We ran r2SCAN on Sc4MgRhIr2 [R-3m] and found that its shear modulus μ is 59.7 GPa, its elastic modulus is 156 GPa, its Poisson ratio is 0.30, its density is 8.22 g/cc, its bulk modulus (K) is 132 GPa and its universal anisotropy factor AU is 0.04.

We ran r2SCAN on HfInH [P-6m2] and found that its DOS(EF) is 0.26 per eV per atom.

We ran r2SCAN on Hf2Co [Fd-3m] and found that its B0 is 142 GPa.

When NiIr4ZnGa2 [P4/mmm] is calculated with r2SCAN, the average Bader volume per Ni atom is 9.4 Å³, the average Bader volume per Ir atom is 17.3 Å³, the average Bader volume per Zn atom is 9.3 Å³ and the average Bader volume per Ga atom is 9.6 Å³.

When Na4Sn4(C2O4)3F6 [P-1] is calculated with r2SCAN, the 2p-projected electron count per O site in the occupied bands is 4.7, the centre of gravity of the occupied O 2p states with respect to the top of the valence band is -4.46 eV, the 2p-projected electron count per F site in the occupied bands is 5.7 and the centre of gravity of the occupied F 2p states with respect to the top of the valence band is -4.03 eV.

When Ba3CoPu2O9 [P-3m1] is calculated with r2SCAN+U, the E_hull is 0.0 meV per atom, the density is 7.99 g/cc and the formation enthalpy with spin-orbit coupling is -3.042 eV per atom.

We ran r2SCAN on Sc12FeIn3 [Cmmm] and found that its μ0M is 0.15 T and its spin polarization P at the Fermi energy is 48 %.

We ran r2SCAN on La3Pt2Ag2Ge4 [Immm] and found that its ΔHf is -0.9 eV per atom.